CaF2, O migration by the interstitial mechanism, fluorite-type, charge -2; HSE06 (remark: In r2SCAN a form with the displaced host atom further from the guest, or the host further rearranged, lies up to 0.1 eV below the lowest compact form; this method missed its lab check); migration energy Em for 3D transport 1.52 eV
diamond-cubic carbon, diffusion of interstitial palladium, charge state 0; RPA+ on r2SCAN's orbitals (remark: r2SCAN's own value at that k-point differs by 0.65 eV from that with the cell's usual sampling, so the defect's levels disperse or its state differs); migration energy Em for 3D transport 3.86 eV
post-perovskite MgGeO3 (Cmcm), (001) surface, ending in O over Ge, from the bulk band edges; HSE06; electron affinity 4.42 eV
SrTiO3, Co migration by the interstitial mechanism, tetragonal, charge +2, unpaired electrons: 1; RPA+ on HSE06's orbitals (remark: The search reached its limit of time before it had tried every likely hop, so a lower path is likelier than usual; If the spin changes on the way, to 3 unpaired electrons, the barrier in r2SCAN could be as low as 1.56 eV; If the spin changes on the way, to 3 unpaired electrons, the barrier in HSE06 could be as low as 1.48 eV; this method missed its lab check); migration energy Em for 3D transport 1.98 eV
ZrMg₆O₈ (Fm3̄m), Cl_O, Wyckoff position 24e (0.24, 0, 0), at the chemical potential limit most favorable to the defect; r2SCAN with HSE06 band edges (remark: further charges may be stable; The perfect crystal gains by a distortion that a defect or a carrier set off in another calculation, so it is probably unstable at 0 K, and these numbers are for the undistorted form); formation energy (EF = Eg/2) 0.28 eV
LiAlSi2O6 (C2/c), Li on Al's site, in the growth that favours it most; r2SCAN with HSE06 band edges (remark: further charges may be stable); formation energy in the 0 charge state with the Fermi level at the valence band maximum 4.59 eV; formation energy in the -1 charge state with the Fermi level at the valence band maximum 4.93 eV; formation energy in the -2 charge state with the Fermi level at the valence band maximum 7.66 eV
lead uranate (Pbcm), U_Pb, Δμ at the growth limit of lowest defect ΔHf; r2SCAN with HSE06 band edges (remark: further charges may be stable); formation energy in the -2 charge state with the Fermi level at the valence band maximum 5.30 eV
Ba₆Te₃SeS₂ (C2/m), F_S, Δμ at the growth limit of lowest defect ΔHf; r2SCAN+rVV10 with HSE06 band edges; formation energy (EF = Eg/2) -0.21 eV
BiGaIr2S6 (P21/m), Bi on Ir's site, site 2e at 0.46 0.25 0.35, in the growth that favours it most; r2SCAN with HSE06 band edges (remark: further charges may be stable); formation energy (EF = Eg/2) 1.44 eV
EuOI (P4/nmm), dilute Si solute; r2SCAN+rVV10 (remark: it replaces Eu); heat of solution ΔH_sol at the solubility limit 1.71 eV; relaxation volume ΔV_rel -6.2 Å³ per solute atom
VUCsO₆(100) (P2₁/c), Cs-terminated, with O beneath, from the bulk band edges; HSE06; electron affinity 1.65 eV
Hg₂MgS₃(110) (Cmc2₁), MgHgS₂-terminated, with MgHgS₂ beneath, from the bulk band edges; r2SCAN+rVV10; electron affinity 4.93 eV